Crystal	Symmetry	Case	Theory	Result
Ti2Mo	I4/mmm	(001) surface, 4.7 Å film	r2SCAN meta-GGA	density of states within about 0.2 eV of the Fermi level 1.324 states/eV per atom
Sc2SnN	R-3m	-	GGA-PBEsol	density of states within about 0.2 eV of the Fermi level 0.271 states/eV per atom; mean Fermi velocity 5.590 10⁵ m/s; shear modulus (Hill average) 74.40 GPa; Young's modulus (Hill average) 183.8 GPa; elastic constant C11 233.2 GPa; elastic constant C12 64.01 GPa